DFT results

| formula | symmetry | functional | formation energy per atom [eV atom⁻¹] | experimental value |
|---|---|---|---|---|
| AgPbAuTeSe | Cmc21, orthorhombic | r2SCAN+rVV10 | -0.19 | - |
| chalcopyrite NaPN2 | I-42d, tetragonal | r2SCANh | -0.82 | - |
| BaCaRhH5 | Imm2, orthorhombic | r2SCAN | -0.61 | - |
| Sc2TiO2S2 | P63/mmc, hexagonal | r2SCAN | -2.82 | - |
| K2CuAuBr6 | P21/c | r2SCAN | -1.01 | - |
| AgIO4 | I-42m, tetragonal | r2SCAN+rVV10 | -0.12 | - |
| Tl3LaBr6 | Pmc21, orthorhombic | PBE | -1.31 | - |
| FeO(OH) | Pmn21, orthorhombic | r2SCAN+U | -1.47 | FeO(OH) (phase not stated): formation enthalpy -545.59 kJ/mol (298 K) |
| ScCo3C | Pm-3m, cubic | r2SCAN | -0.17 | - |
| Be3B | P-3m1, trigonal | PBE | 0.36 | - |
| Pb2ThO4 | I4/mmm, tetragonal | r2SCAN | -2.48 | - |
| Lu2NiOs3 | P63/mmc, hexagonal | PBE | -0.36 | - |
| CaInAlP2 | P63mc, hexagonal | r2SCAN | -0.83 | - |
| CoS | P42/mnm, tetragonal | r2SCAN | -0.45 | CoS (α): formation enthalpy -19.8 kcal/mol, or -0.429 eV/atom (298 K) |
| BeSiF6 | Imm2, orthorhombic | r2SCAN0 | -3.44 | - |
| ordered K0.5Na0.5InTe2 | I422, tetragonal | r2SCAN+rVV10 | -0.80 | - |
| cubic perovskite CaCoH3 | - | PBE | -0.42 | - |
| CaFe2O5 | C2/c, monoclinic | r2SCAN | -1.90 | - |
| KIn2NbS4 | I-42m, tetragonal | r2SCAN | -0.93 | - |
| CsYZnTe3 | Cmcm, orthorhombic | r2SCAN+rVV10 | -1.31 | - |
| U2Ni21B6 | Fm-3m, cubic | r2SCAN | -0.30 | - |
| TlFeO2 | R3, rhombohedral | r2SCAN | -1.28 | - |
| Au3Se2Br | Cmcm, orthorhombic | r2SCAN+rVV10 | -0.08 | - |
| V3BN | Cmcm, orthorhombic | r2SCAN | -1.00 | - |